Calculated properties

LuVO<sub>4</sub>(100) [I4<sub>1</sub>/amd] deposited on YVO<sub>4</sub>(100) [I4<sub>1</sub>/amd] was studied in r2SCAN+rVV10, where its W<sub>sep</sub> equals 1.68 J/m2, its shortest film–substrate distance equals 2.22 Å and its interface dipole potential step ΔV equals 0.143 eV.
Within r2SCAN+rVV10 with HSE06 band edges, OsSi(110) [P2<sub>1</sub>3] deposited on HfSe<sub>3</sub>(001) [P2<sub>1</sub>/m] is found to have a VBO (OsSi − HfSe<sub>3</sub>) of 0.329 eV and a CBO (OsSi − HfSe<sub>3</sub>) of 0.296 eV.
Within HSE06 + SOC, Si0.75Ge0.125Sn0.125/Ge on Ge(001) is found to have a CBO (Ge − Si<sub>0.75</sub>Ge<sub>0.125</sub>Sn<sub>0.125</sub>) of 0.384 eV, a VBO (Si<sub>0.75</sub>Ge<sub>0.125</sub>Sn<sub>0.125</sub> − Ge) of -0.353 eV, a theoretical bandgap of Si<sub>0.75</sub>Ge<sub>0.125</sub>Sn<sub>0.125</sub> of 0.684 eV and a theoretical bandgap of Ge of 0.716 eV.
Within DFT-r2SCAN, SrCa<sub>2</sub>O<sub>3</sub> (space group Immm) is found to have a magnetization M of 0.00 μB per atom.
Zr<sub>3</sub>TiN (space group P2<sub>1</sub>/m) was studied in DFT-r2SCAN, where its theoretical energy gap equals 0.00 eV.
the In<sub>2</sub>AsP(110)/PdSi interface was studied in DFT-r2SCAN, where its interfacial energy σ equals 0.639 J/m2.
Fm-3m Co(110) on P-4m2 AlInAs2(100) [zincblende (110)] was studied in r2SCAN+rVV10 with HSE06 band edges (remark: this method failed a lab check: a barrier's change between two metals on one substrate), where its φ<sub>Bn</sub> equals 0.611 eV and its φ<sub>Bp</sub> equals 0.787 eV.
Hf<sub>3</sub>Ta<sub>2</sub>Ge<sub>3</sub> (space group P6<sub>3</sub>/mcm) was studied in r2SCAN+rVV10, where its density equals 12.98 g/cm^3, its energy relative to competing phases equals 16 meV/atom, its cohesion energy equals 6.81 eV per atom and its electronic density of states at the Fermi level N(E<sub>F</sub>) equals 0.51 per eV per atom.